Compound; Space group; System; Functional; Remark; Result
gaseous SiH3(NiPr2); -; name: (diisopropylamino)silane (DIPAS); binary-encounter-Bethe (BEB) theory on G0W0 levels//ωB97X-D3(BJ); not checked against measurements; "total electron-impact ionization cross section Q_ion(10 eV) 0.264 Å²; total electron-impact ionization cross section Q_ion(12 eV) 0.656 Å²; total electron-impact ionization cross section Q_ion(15 eV) 3.05 Å²; total electron-impact ionization cross section Q_ion(20 eV) 8.71 Å²; total electron-impact ionization cross section Q_ion(30 eV) 16.9 Å²; total electron-impact ionization cross section Q_ion(50 eV) 23.2 Å²"
Al_Ta substitutional defect at the (11-21) twin boundary in WC-type TaN; -; solute coverage of one atom per 0.66 nm²; r2SCAN meta-GGA; "not checked against measurements; the host has moments that may be an artifact"; "Rice-Wang change in cleavage work per impurity atom (negative when embrittling), impurity left in place on cleavage -1.92 eV; work of separation with solute minus that without, per area (solute not moved to another surface site after cleavage) -0.47 J m-2; segregation energy at the free surface without solute redistribution after cleavage, zero at a substitutional site in bulk TaN (negative = segregates) -3.35 eV"
(2×1)-reconstructed Si(100) surface with each dimer capped by one NH2 and one H and all NH2 on the same side of the row; -; band of the Si-N stretch of NH2 bonded to Si (4 modes per cell), cell covering 1.2 square nanometres; DFT (PBEsol); -; harmonic band position averaged over modes with intensities as weights 801 cm⁻¹
GaP; -; Si(Ga)-Si(Ga) associate, ground-state configuration in each charge state; r2SCAN meta-GGA; not checked against measurements; "charge-state +1 relaxation volume, Fermi level pinned to the valence band edge -5.4 Å3; relaxation volume for q = +1, EF at the CBM -8.5 Å3; min. slope of formation energy vs. (001) biaxial tensile strain across orientational variants of the defect, q = +1, EF = VBM -53 meV/%; (dE_f/dε_∥)_max over orientations, (001) biaxial strain, tension positive, q = +1, EF = E_VBM 77 meV/%; dE_f/dε for uniaxial stress ∥ [110] (ε > 0 in tension, q = +1, EF = E_VBM, min. over orientations) -91 meV/%; formation energy change per unit tensile strain under [110] uniaxial stress, highest value over orientations, q = +1, EF at the valence band maximum 39 meV/%"
NiSi2; Fm-3m; F bound to the Si vacancy, F coordination: 1 Si + 1 Ni; RPBE on rescaled r²SCAN geometries; not checked against measurements; "vacancy trapping energy of interstitial fluorine neglecting zero-point energy (positive when trapping is favorable) 1.26 eV; zero-point-corrected vacancy binding energy E_bind of interstitial F (ZPE from r2SCAN, positive when binding is favorable) 1.24 eV"
Si–O bond cleavage in SiF3-OSiH3 (a cluster model of SiO2) by HF2⁻ in aqueous solution; -; microsolvated by 6 extra waters, 1 mol/L etchant, associative route; ωB97M-V/SMD//B3LYP-D4; this method missed its lab check; "Gibbs free energy of the reactant complex relative to the separated reactants at 25 °C 21.8 kJ/mol; G(TS1) − G(separated reactants) for Si–F bond formation with H transfer at 25 °C 29.4 kJ/mol; Gibbs energy change from the separated reactants to the first intermediate (adduct) at 25 °C -22.9 kJ/mol; Gibbs free energy ΔG at 25 °C of the second transition state, in which the Si–F bond forms and hydrogen is transferred, referenced to infinitely separated reactants -4.4 kJ/mol; second-intermediate free energy referenced to the free reactants (adduct, 25 °C) -34.6 kJ/mol; Int3 adduct free energy vs. free reactants (25 °C) -43.5 kJ/mol"
adsorbate-free CoSi2(111) cut to expose an intact Si-Co-Si sandwich layer; -; "surface Co atom (bonded to 7 Si, and to Ti of the adsorbate; 0.6 Å below the adsorbate-free surface's top heavy atom) beside reacted TiI4 (split into I3Ti (on Co and Si) and I (on Co and Si)), coverage 0.91 × 10¹⁴ cm⁻²"; r²SCAN on r²SCAN+rVV10 geometries; other products may be lower; "Q_Bader of Co (ground state) -1.10 e; atoms-in-molecules (AIM) charge on Co with the core vacancy present and its charge counted -0.79 e"
interstitial Ca in a-SiCN:H with 21 at.% H; -; in charge state 0, mean value across supercells; DD-PBE0 on r²SCAN geometries; "not checked against measurements; the glass is a bond-switching model; the guest binds to a flaw of the glass in some cells; may be too low, as a lower state was found"; energy barrier to migrate 10 Å from the most stable site 3.20 eV
diffusion of the interstitial O along the coincidence interface of C54 TiSi2(001) with Ti-terminated TiN(111); -; interface built from 7 and 19 surface cells respectively, rotated 4.2° relative to each other, TiN strain components -3.1% and -3.6%, shortest cell edge a and longest c; DFT (PBEsol); "the same calculation in r2SCAN missed its lab check; an idealized interface; not relaxed in its magnetic state; the interface was relaxed in a higher electronic state"; "migration activation energy Ea,m parallel to [110] 1.72 eV; Ea for in-plane migration perpendicular to [110] 1.72 eV; lowest-direction migration energy relative to bulk 1.36 eV; migration barrier in the easiest direction minus the bulk's, plus the segregation energy -1.36 eV"
bilayer of α-In2Se3-type Al2Te3 (fourfold side down) in AbBcA CbBaC stacking; -; registry given bottom first, anions in caps; optB86b-vdW; "not checked against measurements; rough, as the gap is nearly or fully closed"; "out-of-plane potential difference (top minus bottom, in vacuum) -2098.4 mV; interlayer shear mode of rigid layers 12.1 cm⁻¹; ω_LBM (rigid layers) 21.0 cm⁻¹"
Mo(PF3)6(g) + Si2H6(g) → MoSi2(s) + 6 PF3(g) + 3 H2(g); -; -; optB88-vdW//rev-vdW-DF2; this method missed its lab check, putting depositions too far uphill; "ΔG_rxn (200 °C, each gas at 1 bar) -3.75 eV; ΔG_rxn (300 °C, each gas at 1 bar) -4.76 eV; ΔG_rxn (400 °C, each gas at 1 bar) -5.76 eV"
amorphous 3:2:1 indium-gallium-zinc oxide; -; "In atom (bonded to 5 O; to 6 O without the defect; 3.84 Å from the defect) at interstitial H (charge -1; as a hydroxyl; nearest metals In at 2.6 Å, Ga at 2.6 Å, In at 2.6 Å, In at 2.6 Å and Ga at 2.9 Å)"; r2SCAN meta-GGA; "not checked against measurements; a learned potential made the glass; it may ionize in a larger cell; metals trap two of the electrons, and in HSE06 such forms are almost never as stable as charge +1; without the cell's charged background, about 0.2 eV higher per unit of positive charge; with the core hole its sign may differ"; "initial-state In 1s core-level shift (CLS) from the mean In binding energy in the defect-free film -0.19 eV; initial-state chemical shift of the In 1s XPS binding energy from the same atom's defect-free value -0.27 eV"
clean GaAs(110), strained by −3.0% in its plane; -; neutral P atom on As's site, 1.27 nm² cell; rev-vdW-DF2//r²SCAN+rVV10; r2SCAN+rVV10 missed its lab check; "total-energy difference E_surface layer − E_6th layer 0.29 eV; ΔE_seg from layer 6 to layer 2, negative when the atom prefers layer 2 0.02 eV; 6th-to-3rd-layer segregation energy, negative when segregation is favoured 0.05 eV; E_seg, 6th → 4th layer (negative if favorable) 0.00 eV"
adsorbate-free Rh(111); -; "C atom (bonded to 3 H and N; one of 6 alike) of intact adsorbed Al(NMe2)3, coverage 1.01 × 10¹⁴ cm⁻²"; RPBE ΔSCF on r²SCAN+rVV10 geometries; its lab check passed, but had no case like this; C 1s binding energy (referenced to the Fermi level, calibrated to one measured line) 285.33 eV
Ca-doped wurtzite ZnS with Ca on 33.3% of cation sites; -; cell relaxed to zero stress, single Zn32Ca16S48 SQS, all units switched together via the layered hexagonal phase; DFT (PBEsol); "the same calculation in r2SCAN+rVV10 missed its lab check; real films switch at far lower fields"; "forward intrinsic coercive field (maximum-slope estimate from the switching path) 18.6 MV/cm; intrinsic Ec from the steepest slope of the path (backward) 18.2 MV/cm"
HfC; Fm-3m; Cd migration by the vacancy mechanism, on Hf's site, paired with a vacancy of Hf; optB86b-vdW on r²SCAN geometries; "not checked against measurements; a lower resting form isn't counted"; Eb(solute–vacancy), with Eb > 0 for attraction 2.36 eV
SiF(ads) on Ir(100); -; 1.19 nm² of surface per periodic cell; rev-vdW-DF2; "at best metastable in rev-vdW-DF2; a forced packing, past saturation"; "work function at an adsorbate density of 14.3 nm⁻² 5.90 eV; layer-averaged Bader charge of the adsorbates at a surface density of 14.3 nm⁻² 1.16 e"
amorphous In-Ga-Zn oxide (In:Ga:Zn = 1:3:6); -; "Ga atom (bonded to 4 O; 3.80 Å from the defect) at an O vacancy (charge +2; the missing O was bonded to 1 Ga and 2 Zn; nearest metals Zn at 1.8 Å, Ga at 2.4 Å, Zn at 2.5 Å, Zn at 2.7 Å and Ga at 2.8 Å)"; r2SCAN meta-GGA; "such values missed their lab check; a learned potential made the glass; includes a lasting rearrangement of the glass"; "⁷¹Ga C_Q 15.9 MHz; η (EFG) 0.61"
amorphous 1:4:1 indium-gallium-zinc oxide; -; "Ga atom (bonded to 4 O; 3.75 Å from the defect) at an O vacancy (charge +2; the missing O was bonded to 2 Ga and 1 Zn; nearest metals Ga at 2.2 Å, Zn at 2.5 Å, Ga at 2.9 Å, Ga at 3.0 Å and Ga at 3.2 Å)"; r2SCAN meta-GGA; "such values missed their lab check; a learned potential made the glass; includes a lasting rearrangement of the glass"; "⁷¹Ga C_Q 18.8 MHz; η (EFG) 0.19"
amorphous ternary oxide containing gallium and zinc in a mole ratio of 5 to 1; -; O atom (bonded to 3 Ga at 1.84 to 1.89 Å), quenched structure 6, no defects; HSE06 on r²SCAN geometries; "such values missed their lab check; a learned potential made the glass"; ¹⁷O quadrupolar coupling constant C_Q 6.34 MHz
wet-chemical Si-H bond oxidation by aqueous H2O2 in a SiH(SiH3)2-H cluster representing silicon; -; no additional explicit waters, 1 M etchant, concerted oxidation; PBE0-D3(BJ)/SMD//B3LYP-D4; "this method missed its lab check; another saddle is lower in this method"; "ΔG‡ at 25 °C (maximum rise in G from the reactants or any prior minimum) 167.6 kJ/mol; per-bond log10 TST rate (rate in s⁻¹) for 1 M etchant at T = 25 °C -16.6"
one Nb atom on free-standing monolayer 1H-MoS2 with Nb in place of one Mo; -; -; HSE06+rVV10 on r²SCAN+rVV10 geometries; "not checked against measurements; a trap on the path costs more to leave; assumes that the spin changes freely"; through-plane migration barrier across the sheet from the landing site 2.41 eV
amorphous ternary oxide containing indium and zinc in a mole ratio of 1 to 2; -; "O atom (bonded to 2 In and 2 Zn; 3.42 Å from the defect) at interstitial H (charge -1; as a hydroxyl; nearest metals Zn at 2.5 Å, Zn at 2.6 Å, Zn at 2.6 Å, In at 2.7 Å and In at 2.7 Å)"; HSE06 on r²SCAN geometries; "such values missed their lab check; a learned potential made the glass; it may ionize in a larger cell; metals trap two of the electrons, and in HSE06 such forms are almost never as stable as charge +1; includes a lasting rearrangement of the glass"; ¹⁷O quadrupolar coupling constant C_Q 1.32 MHz
amorphous ternary oxide containing gallium and zinc in a mole ratio of 2 to 1; -; "O atom (bonded to 3 Ga and 1 Zn; to 2 Ga and 1 Zn without the defect; 3.07 Å from the defect) at an O vacancy holding one H (charge +1; as H on metal; the missing O was bonded to 2 Ga and 1 Zn; nearest metals Ga at 1.7 Å, Zn at 1.8 Å, Ga at 3.0 Å, Zn at 3.3 Å and Ga at 3.5 Å)"; r2SCAN meta-GGA; "not checked against measurements; a learned potential made the glass; without the cell's charged background, about 0.2 eV higher per unit of positive charge; with the core hole its sign may differ"; "initial-state O 1s core-level shift (CLS) from the mean O binding energy in the defect-free film -0.19 eV; initial-state chemical shift of the O 1s XPS binding energy from the same atom's defect-free value -0.05 eV"